First-principles data

| Crystal | Case | Method | d(Ge–O) of the new bond in the product [angstrom] | d(Ge–H) of the new bond in the product [angstrom] |
|---|---|---|---|---|
| H-terminated Ge(100)-(2×1) (one H per dimer atom) | etch step (*Ge)2(*GeH)GeCl + H2O(g) → (*Ge)2GeCl(OH) + *GeH2 (H2O breaking the Ge-Ge dimer bond), supercell cross-section 1.28 nm² | r²SCAN+rVV10 | 1.80 | 1.53 |